MoCl5 adsorbed on a full inhibitor layer of (dimethylamino)dimethyl(octyl)silane (bound by SiMe2(nOct)(NMe2) + H* → SiC10H23* + C2H7N; 2.8 per nm²) on amorphous SiO<sub>2</sub> with 4.1 OH/nm² (1.45 nm² cell) was studied in transition-state theory on optB88-vdW//r2SCAN+rVV10 (remark: not checked against measurements; one patch of a glass that a learned potential made; the slab has a lower form; with estimated vibrations), where its E<sub>a</sub>(molecular desorption, 400 °C) in the Arrhenius rate law equals 0.99 eV, its log10(k<sub>des</sub>/s⁻¹) for molecular desorption at 250 °C equals 6.9, its log10(k<sub>des</sub>/s⁻¹) for molecular desorption at 400 °C equals 9.1 and its log10(k<sub>des</sub>/s⁻¹) for molecular desorption at 550 °C equals 10.4.
MoF6 adsorbed on a full inhibitor layer of butanethiol (bound by BuSH → C4H9S* + ½ H2; 6.1 per nm²) on bare W(110) (1.48 nm² cell) was studied in transition-state theory on r2SCAN+rVV10 (remark: not checked against measurements; each molecule is taken to wait as the bound ion; the adsorbed precursor is ionized, so this holds only at about one per cell; with estimated vibrations), where its E<sub>a</sub>(molecular desorption, 400 °C) in the Arrhenius rate law equals 1.52 eV, its log10 of the desorption prefactor of the molecularly adsorbed species in s⁻¹ at 400 °C equals 15.3, its log10(k<sub>des</sub>/s⁻¹) for molecular desorption at 250 °C equals 0.6, its log10(k<sub>des</sub>/s⁻¹) for molecular desorption at 400 °C equals 3.9 and its log10(k<sub>des</sub>/s⁻¹) for molecular desorption at 550 °C equals 6.0.
Within transition-state theory on ωB97M-V//r2SCAN+rVV10, tricarbonyl(trimethylenemethane)ruthenium adsorbed on OH-terminated monoclinic HfO<sub>2</sub>(-111) (2.3 terminal and 2.3 bridging OH nm⁻²) (1.31 nm² cell) (remark: not checked against measurements) is found to have an E<sub>a</sub>(molecular desorption, 250 °C) in the Arrhenius rate law of 0.84 eV, a log10(k<sub>des</sub>/s⁻¹) for molecular desorption at 150 °C of 7.8, a log10(k<sub>des</sub>/s⁻¹) for molecular desorption at 250 °C of 9.7, a log10(k<sub>des</sub>/s⁻¹) for molecular desorption at 350 °C of 11.0 and a log10(k<sub>des</sub>/s⁻¹) for molecular desorption at 450 °C of 11.9.
Within transition-state theory on optB88-vdW//r2SCAN+rVV10, MoO2Cl2 adsorbed on a full inhibitor layer of 2,2,6,6-tetramethyl-3,5-heptanedione (enol) (bound by Hthd → C11H19O2* + ½ H2; 1.7 per nm²) on bare TiN(100) slab (1.78 nm² cell) (remark: not checked against measurements; it binds more strongly between the inhibitors; its electronic state is in doubt; the adsorbed precursor is ionized, so this holds only at about one per cell; with estimated vibrations) is found to have an E<sub>a</sub>(molecular desorption, 400 °C) in the Arrhenius rate law of 1.19 eV, a log10(k<sub>des</sub>/s⁻¹) for molecular desorption at 250 °C of 4.9, a log10(k<sub>des</sub>/s⁻¹) for molecular desorption at 400 °C of 7.5 and a log10(k<sub>des</sub>/s⁻¹) for molecular desorption at 550 °C of 9.1.
HfCl4 adsorbed on a full inhibitor layer of (dimethylamino)trimethylsilane (bound by SiMe3(NMe2) → SiC5H14N* + ½ H2; 2.2 per nm²), less one molecule per cell, on bare Ru(10-10) (0.92 nm² cell) was studied in transition-state theory on rev-vdW-DF2//r2SCAN+rVV10 (remark: not checked against measurements; its electronic state is in doubt; r2SCAN+rVV10's magnetism here may be an artefact; with estimated vibrations), where its E<sub>a</sub>(molecular desorption, 250 °C) in the Arrhenius rate law equals 3.17 eV, its log10(k<sub>des</sub>/s⁻¹) for molecular desorption at 150 °C equals -19.9, its log10(k<sub>des</sub>/s⁻¹) for molecular desorption at 250 °C equals -12.7 and its log10(k<sub>des</sub>/s⁻¹) for molecular desorption at 350 °C equals -7.8.